Within HSE06 hybrid DFT, Sr2DyMoO6 in P21/c (remark: 4f moments left out) is found to have a sizes of the largest moments within atomic spheres (Mo) of 0.52 μB. Within HSE06 hybrid DFT, Ba2FeTeO6 in C2/m is found to have a sizes of the largest moments within atomic spheres (Fe) of 3.40 μB. Within HSE06 hybrid DFT, CuCr2WO8 in Cmmm is found to have a sizes of the largest moments within atomic spheres (Cr) of 2.03 μB, a sizes of the largest moments within atomic spheres (Cu) of 0.80 μB and a sizes of the largest moments within atomic spheres (O) of 0.44 μB. Within HSE06 hybrid DFT, V3F10 in Pmma is found to have a sizes of the largest moments within atomic spheres (V) of 1.38 μB. CuN4O10 in P21/m was studied in HSE06 hybrid DFT, where its sizes of the largest moments within atomic spheres (Cu) equals 0.76 μB. Within HSE06 hybrid DFT, RbK2CuF8 in P2/m is found to have a sizes of the largest moments within atomic spheres (Cu) of 0.52 μB and a sizes of the largest moments within atomic spheres (F) of 0.48 μB. Within HSE06 hybrid DFT, MgFeVMo3O14 in P21 is found to have a sizes of the largest moments within atomic spheres (Fe) of 4.02 μB and a sizes of the largest moments within atomic spheres (O) of 0.10 μB. Within HSE06 hybrid DFT, Tl3CoBr5 in I4/mcm is found to have a sizes of the largest moments within atomic spheres (Co) of 2.60 μB.